Simulation summary

crystal	space group	functional	result
trigonal Na$_2$TiCl$_6$	P$\bar{3}$m1	r²SCAN	crystallographic density D$_x$ 2.137 g/cm³; ⟨d$_{NN}$⟩ 2.459 angstrom; unit cell dimension a 6.792 angstrom; ⟨d$_{NN}$⟩ (Na site, 12-fold coordination) 3.440 angstrom
CaRuNiSi2	I-4m2	r²SCAN	crystallographic density D$_x$ 5.345 g/cm³; ⟨d$_{NN}$⟩ 2.487 angstrom; unit cell dimension a 3.974 angstrom; unit cell dimension c 10.08 angstrom; ⟨d$_{NN}$⟩ (Ni site, 4-fold coordination) 2.336 angstrom
tetragonal Lu$_2$WO$_6$	I$\bar{4}$2m	HSE	crystallographic density D$_x$ 8.503 g/cm³; ⟨d$_{NN}$⟩ 1.977 angstrom; unit cell dimension a 4.026 angstrom; unit cell dimension c 15.18 angstrom; ⟨d$_{NN}$⟩ (W site, 4-fold coordination) 1.769 angstrom
hexagonal CsBC	P$\bar{6}$m2	GGA-PBEsol	crystallographic density D$_x$ 6.004 g/cm³; ⟨d$_{NN}$⟩ 2.172 angstrom; unit cell dimension a 3.025 angstrom; unit cell dimension c 5.436 angstrom; ⟨d$_{NN}$⟩ (Cs site, 18-fold coordination) 3.162 angstrom